With r2SCAN on HSE06 geometries, we obtain for Si on Al's site next to Zr on Al's site in wurtzite AlN in P63mc (charge 0, spin 1, about C1 symmetry, nucleus: Al with 4 N at 1.87 to 1.92 Å, 2.88 Å from the atom with the most spin) (remark: the isotropic part lacks core polarization) an isotropic hyperfine parameter a for ²⁷Al of 7.96 MHz and a ²⁷Al dipolar hyperfine coupling b (A∥ = a_iso + 2b) of 0.56 MHz.